CaSeO3 in P21/m by DFT-r2SCAN => energy above hull 47 meV/atom, cohesive energy 4.62 eV/atom, density 4.02 g/cm³
Hf3ZrN2 in C2/m by DFT-r2SCAN => shear modulus 99.3 GPa, Young's modulus 251 GPa, Poisson ratio 0.27, density 11.5 g/cm³, hydrostatic bulk modulus 179 GPa, universal anisotropy index 1.3
In2WO6 in P212121 by r²SCAN shifted to the HSE06 gap => onset of direct absorption at 1 per μm 4.32 eV, theoretical onset above band gap 0.14 eV, onset of direct absorption at 10 per μm 4.63 eV, direct absorption at 589 nm 0.00 per μm, efficiency of an ideal solar cell 0.5 μm thick by direct absorption 0.0 %
Zr4Ir2N in Fd-3m by DFT-r2SCAN => field gradient Vzz (N) 0.60 ×10²¹ V/m², field gradient's asymmetry (N) 0.00, quadrupole coupling size (N) 0.296 MHz, highest NQR line (N) 0.222 MHz
Ni3(AsO4)2 in Cmce by r²SCAN+U => other spins edge below the valence band top 0.14 eV, other spins edge above the conduction band bottom 0.08 eV
Mg2Sn2Bi in P21/m, Sn-119 Mossbauer data by r²SCAN+rVV10 => mean isomer shift against CaSnO3 or SnO2 2.59 mm/s
MgNiPdIn in F-43m by DFT-r2SCAN => states at the Fermi level per eV per atom of its element (Ni 3d) 0.74, states at the Fermi level per eV per atom of its element (Pd 4d) 0.24, states at the Fermi level per eV per atom of its element (In 5s) 0.071, states at the Fermi level per eV per atom of its element (In 5p) 0.52
Sr8Cu8O17 in C2/m by DFT-r2SCAN => magnetic moment 0.01 μB per atom